Computed values

Compound	System	Functional	Remark	Lattice constant (fixed at the lone layer's) [Å]
bilayer of α-In2Se3-type In2Te3 (fourfold side down) sliding from AbBcA BaAcB to AbBcA CbBaC stacking	site letters run upward through the stack, cations lowercase and anions uppercase	rev-vdW-DF2	not checked against measurements; a layer's own planes slip at some shifts, so it may keep its form only by symmetry	4.347